- Sr2RhBiN (P4/mmm): r2SCAN+rVV10 average net Bader charge per Sr atom 1.39 e, average net Bader charge per Rh atom -0.16 e, average net Bader charge per Bi atom -1.33 e, average net Bader charge per N atom -1.29 e
- CaTi4S8 (R-3m): r2SCAN average net Bader charge per Ca atom 1.55 e, average net Bader charge per Ti atom 1.81 e, average net Bader charge per S atom -1.10 e
- CsNb(PO4)2 (C2/m): r2SCAN average net Bader charge per Cs atom 0.93 e, average net Bader charge per Nb atom 3.02 e, average net Bader charge per P atom 3.89 e, average net Bader charge per O atom -1.47 e
- La6Au2ON (P21/c): r2SCAN+rVV10 average net Bader charge per La atom 1.29 e, average net Bader charge per Au atom -2.22 e, average net Bader charge per O atom -1.46 e, average net Bader charge per N atom -1.83 e
- La3Ag4Zn4 (Immm): r2SCAN average net Bader charge per La atom 1.38 e, average net Bader charge per Ag atom -0.62 e, average net Bader charge per Zn atom -0.41 e
- Sc2Ir5GeSi2 (P4/mbm): r2SCAN average net Bader charge per Sc atom 1.71 e, average net Bader charge per Ir atom -1.29 e, average net Bader charge per Ge atom 0.43 e, average net Bader charge per Si atom 1.30 e
- Cr2Pd9Au (P4/mmm): r2SCAN average net Bader charge per Cr atom 1.04 e, average net Bader charge per Pd atom -0.21 e, average net Bader charge per Au atom -0.18 e
- Y6Ir5Au (Cmmm): r2SCAN average net Bader charge per Y atom 1.70 e, average net Bader charge per Ir atom -1.77 e, average net Bader charge per Au atom -1.36 e
- CaY2Ru (P4/mmm): r2SCAN average net Bader charge per Y atom 0.79 e, average net Bader charge per Ru atom -2.38 e
- Ti6MnSb2 (P-62m): r2SCAN average net Bader charge per Ti atom 0.99 e, average net Bader charge per Mn atom -2.28 e, average net Bader charge per Sb atom -1.82 e
- Ba2Cu3 (R-3m): r2SCAN average net Bader charge per Ba atom 1.14 e, average net Bader charge per Cu atom -0.76 e
- RbLiInI3 (P21/m): r2SCAN+rVV10 average net Bader charge per Rb atom 0.83 e, average net Bader charge per Li atom 0.89 e, average net Bader charge per In atom 0.63 e, average net Bader charge per I atom -0.78 e